Computed values

LaAgCuZn₃ (P6̄m2), V(Zn)⁰ center, 36-atom cell, from the pure elements; GGA-PBEsol; defect formation energy: 1.4 eV
La₂IrAu₃Ga₄ (P4̄m2), Au(Ga)⁰ center (site 2 of 3), 30-atom cell, from the pure elements; HSE (remark: doubtful: it includes the strain energy of another functional's geometry); defect formation energy: 0.7 eV
GaAl₃P₂As₂ (P3m1), Al(P)⁰ center (next to 4 Al), 32-atom cell, from the pure elements; r2SCAN+D4 (remark: doubtful); defect formation energy: 4.4 eV
YZr₂Pt₉ (P4/mmm), V(Pt)⁰ center (site 1 of 4), 24-atom cell, from the pure elements; vdW-DF3-opt1 (remark: doubtful: it includes the strain energy of another functional's geometry); defect formation energy: 2.1 eV
Ca5NbN4F2 (Amm2), neutral Ca vacancy (4-fold site), 36-atom cell, from the pure elements; DFT-LDA (remark: doubtful: it includes the strain energy of another functional's geometry); defect formation energy: 1.5 eV
GaAlS3 (R32), neutral Al interstitial, 70-atom cell, from the pure elements; DFT-LDA (remark: doubtful: it includes the strain energy of another functional's geometry); defect formation energy: 0.6 eV
BaMgAl₂Si (Imm2), V(Ba)⁰ center, 25-atom cell, from the pure elements; AM05 (remark: doubtful: it includes the strain energy of another functional's geometry); defect formation energy: 3.0 eV
Zr3RhNiAuZn3 (P3), neutral Au-on-Zr antisite, 27-atom cell, from the pure elements; OFR2 (remark: doubtful: it includes the strain energy of another functional's geometry); defect formation energy: 1.6 eV
BaYAgSSe₂ (Cmcm), Y(Ag)⁰ center, 36-atom cell, from the pure elements; PET-OMat-S (machine-learned potential); defect formation energy: -0.5 eV
SrIrSi (P4/nmm), neutral Sr vacancy, 24-atom cell, from the pure elements; PET-OMat-S (machine-learned potential); defect formation energy: 1.8 eV
ZrPtNi₄ (F4̄3m), Ni(Pt)⁰ center, 24-atom cell, from the pure elements; GGA-PBEsol; defect formation energy: 1.2 eV
FeCo₆Ge (P6̄m2), Hᵢ⁰ center, 24-atom cell, from the pure elements; GGA-PBEsol; defect formation energy: -0.2 eV
NbMoCoAl₉ (P312), Nb(Al)⁰ center (site 1 of 4), 36-atom cell, from the pure elements; vdW-DF-C09 (remark: doubtful: it includes the strain energy of another functional's geometry); defect formation energy: 0.1 eV
Mg₄In₃Ga₂ (C2/m), V(In)⁰ center (next to 3 Ga, 2 In and 7 Mg), 36-atom cell, from the pure elements; MS-PBEl (remark: doubtful: it includes the strain energy of another functional's geometry); defect formation energy: 0.9 eV
PtTiNb₂S₈ (P3m1), Oᵢ⁰ center, 36-atom cell, from the pure elements; MACE-MPA-0 (machine-learned potential) (remark: doubtful: it includes the strain energy of another functional's geometry); defect formation energy: -0.3 eV
KTaO3 (Cmmm), neutral K vacancy, 30-atom cell, from the pure elements; GGA-PBEsol; defect formation energy: 4.0 eV
TaNb₄TiC₃ (Cm), V(Nb)⁰ center (site 2 of 4), 36-atom cell, from the pure elements; GGA-PBEsol; defect formation energy: 5.1 eV
Na₃B₂₀ (Cmmm), V(B)⁰ center (site 2 of 6), 46-atom cell, B-rich; HSE (remark: doubtful: it includes the strain energy of another functional's geometry); defect formation energy: 3.9 eV
ScCoCuSn (F4̄3m), V(Co)⁰ center, 32-atom cell, from the pure elements; HSE (remark: doubtful: it includes the strain energy of another functional's geometry); defect formation energy: -0.8 eV
PdCo7Si2Ge2 (Pm), neutral Co vacancy (site 2 of 7), 24-atom cell, from the pure elements; r²SCAN; defect formation energy: 0.7 eV
BeZnTe₂ (P4̄m2), Hᵢ⁰ center, 32-atom cell, from the pure elements; r²SCAN; defect formation energy: 1.8 eV
NaTi₅Se₈ (C2/m), Naᵢ⁰ center, 28-atom cell, from the pure elements; MACE-MPA-0 (machine-learned potential); defect formation energy: -0.2 eV
Zr2Nb2C3 (R-3m), neutral Zr vacancy, 28-atom cell, from the pure elements; r2SCAN+SOC; defect formation energy: 3.7 eV
SrZn₃Ga₂ (P6/mmm), V(Zn)⁰ center, 36-atom cell, from the pure elements; HSE (remark: doubtful: it includes the strain energy of another functional's geometry); defect formation energy: 0.5 eV